Computed values

[r²SCAN] LaIrInGa4 [P4/mmm]: resistivity × MFP, worst axis = 33.5 ×10⁻¹⁶ Ω m²
[r²SCAN] Ba2AuAl6Si4 [R-3m]: imaginary part of the dielectric constant due to interband transitions at 0.5 eV = 15, imaginary part of the dielectric constant due to interband transitions at 0.75 eV = 15, imaginary part of the dielectric constant due to interband transitions at 1 eV = 14, imaginary part of the dielectric constant due to interband transitions at 1.25 eV = 14, imaginary part of the dielectric constant due to interband transitions at 1.5 eV = 12, imaginary part of the dielectric constant due to interband transitions at 2 eV = 13
[r²SCAN] ScPdAl2 [Cmcm]: color coordinate L* = 78, CIELAB red-green coordinate a* = 1, CIE b* = 5, colour coordinate C* (CIELAB) = 5
[r²SCAN] Sc5Bi2Sb2 [Cmce]: spontaneous magnetization = 0.15 T, DOS spin polarization at EF = 22 %